{"compound": "acac* + HCOOH* → Hacac* + HCOO* on Mo(321)", "system": "Hacac: acetylacetone (enol), acac: acetylacetonate", "method": "r2SCAN+rVV10//rev-vdW-DF2", "remark": "the same calculation in rev-vdW-DF2 missed its lab check; the barrier may be too low, as DFT didn't follow the whole path", "transition-state energy relative to the separately adsorbed reactants [eV]": 1.02}
{"compound": "the reaction CH3C(C)C(CH3)CHO* + O* → CH3C(C)C(CH3)CO* + OH* on Ru(10-15)", "method": "optB88-vdW//rev-vdW-DF2", "remark": "the same calculation in rev-vdW-DF2 missed its lab check", "transition-state energy relative to the separately adsorbed reactants [eV]": 1.88}
{"compound": "reaction WO(OH)* + H* → WO* + H₂O* on the W(110) surface", "method": "RPBE//rev-vdW-DF2", "remark": "the saddle is only one stage's, and another may be higher; DFT didn't follow the whole path", "transition-state energy relative to the separately adsorbed reactants [eV]": 2.37}
{"compound": "the reaction Ti(CH3CH(CH3)O)* + H* → Ti* + CH3CH(CH3)OH* on N/Ti-terminated TiN(100)", "method": "r2SCAN+rVV10//rev-vdW-DF2", "remark": "the same calculation in rev-vdW-DF2 missed its lab check; the saddle is only one stage's, and another may be higher; DFT didn't follow the whole path; the top lies below the separated reactants or products", "transition-state energy relative to the separately adsorbed reactants [eV]": 1.90}
{"compound": "the reaction acac* + H2O* → Hacac* + OH* on Ni(111)", "system": "Hacac: acetylacetone (enol), acac: acetylacetonate", "method": "rev-vdW-DF2", "remark": "this method missed its lab check", "transition-state energy relative to the separately adsorbed reactants [eV]": 0.21}
{"compound": "the reaction Ir(MeCp)(cod)* + O* → Ir(cod)* + cyclo[C(CH3)(O)CHCHCHCH]* on Ir(111)", "system": "cod: 1,5-cyclooctadiene", "method": "optB88-vdW//rev-vdW-DF2", "remark": "the same calculation in rev-vdW-DF2 missed its lab check; the path may rise further; only an estimate, as no saddle converged", "transition-state energy relative to the separately adsorbed reactants [eV]": 0.45}
{"compound": "reaction MoF5* + SiH3* → MoF4* + SiH3F* on Si-terminated hexagonal MoSi2(10-11)", "method": "rev-vdW-DF2", "remark": "this method missed its lab check; the surface itself rearranges; the barrier may be too low, as DFT didn't follow the whole path", "transition-state energy relative to the separately adsorbed reactants [eV]": 1.02}
{"compound": "the reaction Rh(CH2CHCH2)(CO)2* + H* → Rh(CO)2* + CH3CHCH2* on Rh(211)", "method": "RPBE//rev-vdW-DF2", "remark": "the saddle is only one stage's, and another may be higher; DFT didn't follow the whole path", "transition-state energy relative to the separately adsorbed reactants [eV]": 0.90}
{"compound": "reaction CH₃CH(CH₃)NC(CH₃)O* + O* → CH₃C(CH₃)NC(CH₃)O* + OH* on the Cu(111) surface", "method": "rev-vdW-DF2", "remark": "this method missed its lab check", "transition-state energy relative to the separately adsorbed reactants [eV]": 0.91}
{"compound": "the reaction Al(C2H5)3F* + RuF4* → Al(C2H5)2F* + Ru(C2H5)F4* on Al-terminated RuAl(100)", "method": "r2SCAN+rVV10//rev-vdW-DF2", "remark": "the same calculation in rev-vdW-DF2 missed its lab check; the barrier may be too low, as DFT didn't follow the whole path", "transition-state energy relative to the separately adsorbed reactants [eV]": 1.15}
{"compound": "NH₃* + I* -> NH₂* + HI* on Co/Si-terminated CoSi (100)", "method": "RPBE//rev-vdW-DF2", "transition-state energy relative to the separately adsorbed reactants [eV]": 1.49}
{"compound": "conversion of MoNF₂* and H* to MoNF* and HF* on the mixed Mo–N termination of β-Mo₂N(001)", "method": "rev-vdW-DF2", "remark": "this method missed its lab check", "transition-state energy relative to the separately adsorbed reactants [eV]": 1.78}
{"compound": "reaction Al(CH₃)₃Cl* + Rh(PF₃)₂* → Rh(CH₃)(PF₃)₂* + Al(CH₃)₂Cl* on the Al/Rh-terminated RhAl(110) surface", "method": "RPBE//rev-vdW-DF2", "remark": "a pose with a barely broken bond is lower; only an estimate, as no saddle converged; further bonds break past the saddle", "transition-state energy relative to the separately adsorbed reactants [eV]": 1.51}
{"compound": "reaction IrCp(CO)2* + H* → Ir(CO)2* + CpH* on Al/Ir-terminated IrAl(110)", "method": "optB88-vdW//rev-vdW-DF2", "remark": "the same calculation in rev-vdW-DF2 missed its lab check; a much lower path may exist; DFT didn't follow the whole path", "transition-state energy relative to the separately adsorbed reactants [eV]": 1.74}
{"compound": "elementary step Al(C₂H₅)₃* + TiI₄* → Al(C₂H₅)₃I* + TiI₃* on the Al-terminated (110) surface of γ-TiAl", "method": "RPBE//rev-vdW-DF2", "remark": "may include the slab's own magnetism; an adsorbed state has a lower form, perhaps behind a barrier; a lower minimum lies just before the saddle; only an estimate, as no saddle converged; the top lies below the separated reactants or products", "transition-state energy relative to the separately adsorbed reactants [eV]": -0.52}
{"compound": "NH₂* + O* -> NH* + OH* on Al/Co-terminated CoAl (110)", "method": "RPBE//rev-vdW-DF2", "remark": "a lower minimum lies just before the saddle", "transition-state energy relative to the separately adsorbed reactants [eV]": 0.96}